Within DFT-PBEsol, ZrBe2 (P6/mmm) (remark: not checked against measurements; the lattice has imaginary phonons at 295 K in one or more functionals) is found to have a ballistic conductance per unit area across the (0001) plane of 0.946 ×10¹⁵ S/m², a ballistic conductance per unit area across the (10$\bar{1}$0) plane of 0.633 ×10¹⁵ S/m², a ballistic conductance per unit area across the (11$\bar{2}$0) plane of 0.657 ×10¹⁵ S/m², a ballistic conductance per unit area across the (10$\bar{1}$1) plane of 0.833 ×10¹⁵ S/m² and an average Sharvin conductance per unit area over all plane orientations of 0.767 ×10¹⁵ S/m².
An In atom (neighbours O at 2.04, 2.11, 2.13, 2.16 and 2.20 Å; nearest metal In at 3.18 Å) in underdense amorphous InGaZnO$_4$ of density 4.75 g/cm³ (pristine structure from quench run 6) was studied in LAK ΔSCF on r2SCAN geometries (remark: not checked against measurements; a learned potential made the glass), where its In 3d chemical shift in binding energy, referenced to the average of all In sites in the defect-free film equals -0.05 eV.